Within HSE, an O vacancy with one H inside, in amorphous GaZnO (cation ratio Ga:Zn = 1:2) (mean over 4 sites with 2 Ga + 1 Zn around the site) (remark: a learned potential made the glass; not checked against measurements; the RPA puts such levels lower in energy; some of its traps are shallow in r2SCAN, and may ionise in a larger cell) is found to have a trap depth E_c − E_t (+/-) of -0.45 eV.
Within DD-PBE0, F on O's site in amorphous In-Zn oxide (In:Zn = 1:5) (at an O site originally bonded to Zn at 1.98 Å, In at 2.09 Å, In at 2.10 Å) (remark: a learned potential made the glass; not checked against measurements; one site in one model; includes a lasting rearrangement of the glass) is found to have a trap depth E_c − E_t (+/-) of -0.21 eV.
self-trapped holes (a peroxide at charge +2) in amorphous InGaZnO4 (cooled at 3 K/ps) (on atoms within a few Å of an O site at the top of the valence band, originally bonded to Ga at 1.86 Å, Zn at 2.01 Å, Ga at 2.08 Å, Zn at 2.16 Å) was studied in DD-PBE0 (remark: a learned potential made the glass; not checked against measurements, and a related check on crystals missed; a single hole may be bound too weakly; one site in one model; includes a lasting rearrangement of the glass), where its trap depth E_c − E_t (2+/+) equals 2.04 eV, its trap depth E_c − E_t (+/0) equals 2.30 eV, its trap level E_t − E_v (2+/+) equals 1.46 eV and its trap level E_t − E_v (+/0) equals 1.21 eV.
Within HSE, an O vacancy with two H inside, in amorphous InGaZnO (cation ratio In:Ga:Zn = 1:3:6) (mean over sites) (remark: a learned potential made the glass; not checked against measurements; the RPA puts such levels lower in energy) is found to have a trap depth E_c − E_t (2+/0) of -0.25 eV and a trap depth below E_C of the (+2/0) level, after any downhill migration hop in each charge state of -0.17 eV.